- first intermediate in the aqueous cleavage of the Ge-H bond of GeH(GeH3)2-H (a cluster model of germanium) by water (helped by ethylenediamine), 3 further explicit waters, etchant at 1 mol/L, associative path; at this point: adduct: ωB97M-V/SMD//B3LYP-D4 Wiberg bond index of the Ge–H bond to the leaving group 0.92, IAO net charge q(Ge) of the central atom 0.43 e, q_IAO(leaving H) -0.11 e, bond order (Wiberg) of the new Ge–O linkage 0.38
- the transition state in the aqueous oxidation of the Ge-H bond of GeH(GeH3)2-H (a cluster model of germanium) by H2O2, 2 further explicit waters, etchant at 1 mol/L, one-step oxidation; at this point: Ge-O forms, H-O forms, Ge-H breaks, O-O breaks and 3 H transfers: ωB97M-V/SMD//B3LYP-D4 (remark: probably too high, as this functional overestimates saddles with a long O-O bond) Wiberg bond index of the Ge–H bond to the leaving group 0.61, IAO net charge q(Ge) of the central atom 0.19 e, q_IAO(leaving H) 0.05 e, Ge-O Wiberg bond order (forming bond) 0.13
- transition state in the aqueous cleavage of the Ge-H bond of GeH3-H by F⁻, 3 further explicit waters, etchant at 1 mol/L, direct path with no adduct; at this point: Ge-F forms, Ge-H breaks and H transfer: ωB97M-V/SMD//B3LYP-D4 Wiberg bond index of the Ge–H bond to the leaving group 0.23, IAO net charge q(Ge) of the central atom 0.77 e, q_IAO(leaving H) -0.24 e, Ge-F Wiberg bond order (forming bond) 0.46
- transition state in the aqueous oxidation of the Ge-H bond of GeH(GeH3)2-H (a cluster model of germanium) by H2O2 with NH3, 3 further explicit waters, etchant at 1 mol/L, its parts already together, one-step oxidation; at this point: Ge-O forms, H-O forms, Ge-H breaks, O-O breaks and H transfer: ωB97M-V/SMD//B3LYP-D4 (remark: probably too high, as this functional overestimates saddles with a long O-O bond) Wiberg bond index of the Ge–H bond to the leaving group 0.63, IAO net charge q(Ge) of the central atom 0.17 e, q_IAO(leaving H) 0.06 e, Ge-O Wiberg bond order (forming bond) 0.16